Calculated properties

We ran DFT-r2SCAN on Mo substituting for Ru at the I2 intrinsic stacking fault on (0001) in Ru (ruthenium) in P6₃/mmc (remark: this method missed its lab check) and found that its change in fault energy per 1% of sites, estimated for a dilute random solid solution is -3.3 mJ/m².